Task: estimate the HSE result for the H(i)–O(N) pair in 2H-aluminum nitride (spin-polarized, total moment 0 μB at charge state +2 and 1 μB at charge state +1, not the lowest-energy structure but a metastable one at charge state +2) (remark: one charge is never the lowest (negative U); the pair isn't bound at some charges; the carrier changes its orbital on the way; one vibration describes it poorly; such barriers missed their lab check, and real ones can be far lower).
Answer: classical thermal barrier for hole capture from the 1D configuration-coordinate model, starting charge state +1 0.02 eV

Q: What does HSE give for the Cl(C)–Be(Si) pair in 4H-silicon carbide [P63mc] (hk configuration, C(h) and Si(k) sites, total magnetic moment 1 μ_B for q = 0 and 0 μ_B for q = -1) (remark: depends on the cell's size; such barriers missed their lab check, and real ones can be far lower)?
A: The classical barrier to electron trapping by the defect in charge state 0, from configuration-coordinate curves is 0.01 eV and the Marcus electron-capture barrier, q = 0 is 0.02 eV.

Task: estimate the HSE result for the Lu(Hf)–Lu(Hf) pair in monoclinic hafnia (total magnetic moment 1 μB for q = +1 and 0 μB for q = 0) (remark: the host also self-traps holes; from an extrapolated curve; such barriers missed their lab check, and real ones can be far lower).
Answer: classical thermal barrier for hole capture from the 1D configuration-coordinate model, starting charge state 0 0.08 eV and nonradiative hole capture barrier in the Marcus approximation, charge state 0 before capture 0.09 eV

Q: What does r²SCAN give for the H(i)–Ga(Al) pair in α-aluminum oxide [R-3c] (spin-polarized, total moment 0 μB at charge state +1 and 1 μB at charge state 0, not the lowest-energy structure but a metastable one at charge state 0) (remark: one charge is never the lowest (negative U); from an extrapolated curve; such barriers missed their lab check, and real ones can be far lower)?
A: The classical barrier to electron trapping by the defect in charge state +1, from configuration-coordinate curves is 0.06 eV and the Marcus electron-capture barrier, q = +1 is 0.07 eV.